We ran r2SCAN+rVV10 on Cs2RhBr6 in Fm-3m, cubic and found that its average volume per atom is 32 Å³ per atom.

When Sr3Mn2ZrO9 in P-3m1 is calculated with r2SCAN+U, the Pugh's ductility index (B/G) is 1.54, the longitudinal sound velocity is 7.66 km s⁻¹, the shear sound velocity is 4.52 km s⁻¹, the average acoustic velocity is 5.01 km s⁻¹, the Debye temperature T_D is 653 K and the κ_min is 1.8 W m⁻¹ K⁻¹.

We ran r2SCAN+rVV10 on TaS3 in C2/m and found that its imaginary part of the interband dielectric function at 3 eV is 7.2 and its imaginary part of the interband dielectric function at 5 eV is 11.

We ran r2SCAN shifted to the HSE06 gap on Pb6Sb2O13 in Imm2, orthorhombic and found that its calculated optical absorption onset relative to E_g is 0.55 eV, its direct absorption onset at α = 10 μm⁻¹ is 3.68 eV, its optical absorption coefficient for vertical transitions at a wavelength of 589 nm is 0.00 per μm and its ideal PCE at 0.5 μm absorber thickness (direct transitions only) is 6.3 %.

When YAgHfS4 in Imma is calculated with r2SCAN shifted to the HSE06 gap, the RI at 589 nm (along a) is 2.88, the b-axis refractive index at 589 nm is 2.89 and the refractive index along the c axis at 589 nm is 2.87.

We ran r2SCAN+rVV10 on RbTl2CuO2 in Pnnm, orthorhombic and found that its effective mass of electrons is 0.43 m0.

We ran r2SCAN on Ni7SnSb2 in I4/mmm, tetragonal and found that its average volume per atom is 14 Å³ per atom.

We ran r2SCAN on V2Au in C2/m and found that its modulus of elasticity in shear is 56.0 GPa, its tensile modulus is 150 GPa, its negative ratio of transverse to axial strain is 0.34, its mass per unit volume is 11.1 g/cm3, its bulk modulus of elasticity is 153 GPa and its universal anisotropy is 1.4.